{"formula": "F in-diffusion at Si/Ti-terminated Ti5Si3(0001)", "case": "the most weakly bound atom of an adsorbed layer of 10.4 F atoms/nm² (5 per cell), with the others left on the surface, from its most stable site on the surface to that up to 2.15 Å deep", "xc": "BEEF-vdW on rescaled rev-vdW-DF2 geometries", "remark": "not checked against measurements; metastable, as a structure with one of the layer's atoms under the surface lies lower", "overall energy barrier without zero-point correction [eV]": 0.95}
{"formula": "outward O diffusion step at the RuAl(110) surface terminated by Al and Ru", "case": "the most weakly bound atom of an adsorbed layer of 10.5 O atoms/nm² (8 per cell), with the others left on the surface, from its most stable site up to 2.15 Å deep to that on the surface", "xc": "BEEF-vdW on rescaled rev-vdW-DF2 geometries", "remark": "not checked against measurements; the saddle leads to a state with another adatom moved", "overall energy barrier without zero-point correction [eV]": 0.39}
{"formula": "diffusion of C toward the bulk at the stepped Ru(10-15) surface", "case": "1.0 C atoms/nm², from its most stable site on the surface to that up to 2.15 Å deep", "xc": "r2SCAN+rVV10 on rescaled rev-vdW-DF2 geometries", "remark": "the same calculation in rev-vdW-DF2 missed its lab check; a lower route may have been missed", "overall energy barrier without zero-point correction [eV]": 0.96}
{"formula": "outward diffusion of H at the ferromagnetic Ni(111) surface", "case": "the most weakly bound atom of an adsorbed layer of 14.7 H atoms/nm² (7 per cell), with the others left on the surface, from its most stable site up to 2.15 Å deep to that on the surface", "xc": "r2SCAN+rVV10 on rescaled rev-vdW-DF2 geometries", "remark": "not checked against measurements; the saddle leads to a state with another adatom moved", "overall energy barrier without zero-point correction [eV]": 0.16}
{"formula": "ScF3(100) at its fivefold site", "case": "ligand transfer F* + BCl3 → Cl* + BFCl2, which hands Cl to a top Sc atom (originally bonded to 5 F; already with 1 Cl in place of as many F), 1.62 nm² cell", "xc": "RPBE//r2SCAN+rVV10", "remark": "r2SCAN+rVV10 missed its lab check on barriers; a higher saddle may lie on the way; a lower path may exist; other bonds change too; the barrier may be largely the molecule's release from another site; the product has a lower form; the saddle covers only part of the step; the saddle may be that of another motion", "maximum energy climb along the path through desorption, from any state to a later one [eV]": 1.01}
{"formula": "fluorinated (-111) surface of monoclinic HfO2 with 18.3 F atoms per nm²", "case": "ligand transfer F* + AlCl2(CH3) → Cl* + AlFCl(CH3), which hands Cl to a top Hf atom (originally bonded to 5 F and 3 O), 1.31 nm² cell", "xc": "rev-vdW-DF2//r2SCAN+rVV10", "remark": "r2SCAN+rVV10 missed its lab check on barriers; a higher saddle may lie on the way; a lower path may exist; a more strongly bound state lies off this path; other bonds change too; the barrier may be largely the molecule's release from another site; the starting site has a lower form; the surface is metastable, as it has a lower form", "maximum energy climb along the path through desorption, from any state to a later one [eV]": 1.56}
{"formula": "amorphous InGaZnO4 with 6.9 OH per nm²", "case": "reaction O-H* + O-WCl4* → (O)2WCl3* + HCl (later ligand exchange; following O-H* + WCl5 → O-WCl4* + HCl; the grafted W is bonded to one O and one OH of the surface), 1.16 nm² cell", "xc": "r2SCAN+rVV10", "remark": "this method missed its lab check on barriers; charge probably enters the slab's conduction band, so it's sensitive to the k-mesh and method; may be largely strain; one patch of a glass that a learned potential made; other bonds change too; the reference surface relaxed to a lower form; the saddle covers only part of the step; the starting fragment isn't quite the equation's", "overall barrier height, largest energy difference between any state and a later, higher one, counting desorption [eV]": 1.49}
{"formula": "hydroxyl-covered β-phase Ga2O3(010), terminal OH 5.8 nm⁻², bridging OH 5.8 nm⁻²", "case": "etch step *Ga + *OH + HI(g) → *Ga-I + H2O(g) (HI turning OH into H2O), 1.37 nm² cell", "xc": "HSE06-D3(BJ)//r2SCAN+rVV10", "remark": "not checked against measurements; a barrierless path may exist; a better way to the gas may need less; a higher saddle may lie on the way; the saddle covers only a later part of the step", "overall activation barrier including desorption (largest uphill energy difference from any state to a later one) [eV]": 1.25}
{"formula": "amorphous Ta2O5 with a surface OH concentration of 4.7 × 10¹⁴ cm⁻²", "case": "etch step *Ta + *OH + HCl(g) → *Ta-Cl + H2O(g) (HCl turning OH into H2O), 1.27 nm² cell", "xc": "r2SCAN+rVV10", "remark": "not checked against measurements; a barrierless path may exist; a better way to the gas may need less; a higher saddle may lie on the way; one patch of a glass that a learned potential made; the saddle covers only a later part of the step; the surface is metastable, as it has a lower form", "maximum energy climb along the path through desorption, from any state to a later one [eV]": 1.62}
{"formula": "Ge(100)-(2×1), with one H on each dimer atom", "case": "reaction Ge-H* + Ti(OiPr)4 → Ge-OiPr* + TiH(OiPr)3 (ligand's swap with surface hydrogen), 1.28 nm² cell", "xc": "r2SCAN+rVV10", "remark": "not checked against measurements", "overall barrier height, largest energy difference between any state and a later, higher one, counting desorption [eV]": 2.13}
{"formula": "otherwise uncovered (11-20) surface of GaN", "case": "reaction H2O(g) + C2H5* → OH* + C2H6(g) (exchange with a surface group; the molecule's H atom bonds to the surface group's C atom, and the rest of the molecule stays on the surface) at a surface Ga atom, a neighbouring N bears H, 1.14 nm² cell", "xc": "rev-vdW-DF2//r2SCAN+rVV10", "remark": "not checked against measurements; the path ends above the lowest product, and the step's own rise may be far lower", "overall barrier height, largest energy difference between any state and a later, higher one, counting desorption [eV]": 1.32}
{"formula": "outward hopping of N at the Al termination of Al3Ti(110)", "case": "1.4 N atoms/nm², from its most stable site up to 2.15 Å deep to that on the surface", "xc": "BEEF-vdW on rescaled rev-vdW-DF2 geometries", "remark": "not checked against measurements", "overall energy barrier without zero-point correction [eV]": 0.97}
{"formula": "α-cristobalite SiO2(101) with a single-silanol density of 4.9 nm⁻²", "case": "reaction Si-O-H* + LaCp3 → Si-O-La(C5H5)2* + CpH (next cycle's ligand exchange; following O-H* + SiCl4 → O-SiCl3* + HCl and then O-SiCl3* + H2O → O-SiCl2(OH)* + HCl and then O-SiCl2(OH)* + H2O → O-SiCl(OH)2* + HCl and then O-SiCl(OH)2* + H2O → O-Si(OH)3* + HCl; the grafted Si is bonded to one O of the surface), 1.63 nm² cell", "xc": "HSE06-D3(BJ)//r2SCAN+rVV10 with a ωB97M-V cluster correction", "remark": "r2SCAN+rVV10 missed its lab check on barriers; the path ends above the lowest product, and the step's own rise may be far lower", "largest energy rise from any state to any later state along the reaction coordinate, including product desorption [eV]": 1.08}
{"formula": "inward diffusion of H at the Al-terminated γ-TiAl(110) surface", "case": "indices of the four-atom cell, 1.5 H atoms/nm², from its most stable site up to 2.15 Å deep to that 2.15 to 5 Å deep", "xc": "rev-vdW-DF2", "remark": "not checked against measurements", "overall energy barrier without zero-point correction [eV]": 0.47, "barrier zero-point correction ΔZPE [eV]": 0.06, "frequency factor at 300 °C [s⁻¹]": 5.7e+12}
{"formula": "inward diffusion of O at the Si-terminated NbSi2(10-12) surface", "case": "the most weakly bound atom of an adsorbed layer of 9.8 O atoms/nm² (10 per cell), with the others left on the surface, from its most stable site on the surface to that up to 2.15 Å deep", "xc": "rev-vdW-DF2", "remark": "not checked against measurements; the layer reconstructs the surface, and other reconstructions may be lower; metastable, as a structure with one of the layer's atoms under the surface lies lower; the saddle leads to a state with another adatom moved", "overall energy barrier without zero-point correction [eV]": 2.29, "barrier zero-point correction ΔZPE [eV]": -0.02, "frequency factor at 300 °C [s⁻¹]": 7.1e+12}
{"formula": "outward diffusion of H at the TiN(100) surface", "case": "the most weakly bound atom of an adsorbed layer of 9.8 H atoms/nm² (7 per cell), with the others left on the surface, from its most stable site 2.15 to 4.3 Å deep to that up to 2.15 Å deep", "xc": "RPBE on rescaled rev-vdW-DF2 geometries", "remark": "not checked against measurements", "overall energy barrier without zero-point correction [eV]": 0.40}
{"formula": "unmodified (001) face of monoclinic-phase WO3", "case": "etch step *OH + *OH → *O + H2O(g) (H2O forming from OH and a neighbouring OH; once the site has reacted with 2 HF), 1.08 nm² cell", "xc": "ωB97M-V//r2SCAN+rVV10", "remark": "not checked against measurements; a better way to the gas may need less; the initial surface may have a lower form", "maximum energy climb along the path through desorption, from any state to a later one [eV]": 2.25}
{"formula": "outward nitrogen transport at the (110)-oriented tungsten surface", "case": "the most weakly bound atom of an adsorbed layer of 10.5 N atoms/nm² (6 per cell), with the others left on the surface, from its most stable site up to 2.15 Å deep to that on the surface", "xc": "BEEF-vdW on rescaled rev-vdW-DF2 geometries", "remark": "not checked against measurements; the saddle leads to a state with another adatom moved", "overall energy barrier without zero-point correction [eV]": 1.17}
{"formula": "out-diffusion of nitrogen at the stepped (211) surface of rhodium", "case": "the most weakly bound atom of an adsorbed layer of 5.6 N atoms/nm² (4 per cell), with the others left on the surface, from its most stable site up to 2.15 Å deep to that on the surface", "xc": "r2SCAN+rVV10 on rescaled rev-vdW-DF2 geometries", "remark": "not checked against measurements; the slab may have a lower magnetic state", "overall energy barrier without zero-point correction [eV]": 0.27}
{"formula": "outward diffusion of O at the N-terminated ε-TaN(10-11) surface", "case": "1.2 O atoms/nm², from its most stable site up to 2.15 Å deep to that on the surface", "xc": "r2SCAN+rVV10 on rescaled rev-vdW-DF2 geometries", "remark": "not checked against measurements; metastable, as a structure with a displaced host atom lies lower", "overall energy barrier without zero-point correction [eV]": 0.14}
{"formula": "inward diffusion of H at the Si/Ti-terminated TiSi(210) surface", "case": "axes b < c < a, 1.0 H atoms/nm², from its most stable site on the surface to that up to 2.15 Å deep", "xc": "BEEF-vdW on rescaled rev-vdW-DF2 geometries", "remark": "not checked against measurements", "overall energy barrier without zero-point correction [eV]": 0.53}
{"formula": "migration of the B atom deeper into tetragonal WSi2 at its Si-terminated (112) surface", "case": "1.2 B atoms/nm², from its most stable site up to 2.15 Å deep to that 2.15 to 4.3 Å deep", "xc": "r2SCAN+rVV10 on rescaled rev-vdW-DF2 geometries", "remark": "not checked against measurements; a lower route may have been missed; the saddle leads to a state with a displaced host atom", "overall energy barrier without zero-point correction [eV]": 1.24}
{"formula": "inward diffusion of N at the Si-terminated C49-TiSi2(021) surface", "case": "axes a < c < b, 1.2 N atoms/nm², from its most stable site on the surface to that up to 2.37 Å deep", "xc": "BEEF-vdW on rescaled rev-vdW-DF2 geometries", "remark": "not checked against measurements; the real surface would probably be partly covered by its own adatoms", "overall energy barrier without zero-point correction [eV]": 2.59}
{"formula": "GaF3(01-12) at its fivefold site", "case": "ligand transfer F* + SiCl(CH3)3 → Cl* + SiF(CH3)3, which hands Cl to a top Ga atom (originally bonded to 5 F), 2.01 nm² cell", "xc": "rev-vdW-DF2//r2SCAN+rVV10", "remark": "r2SCAN+rVV10 missed its lab check on barriers; a lower path may exist; a more strongly bound state lies off this path; the ligand ends on another atom", "maximum energy climb along the path through desorption, from any state to a later one [eV]": 0.65}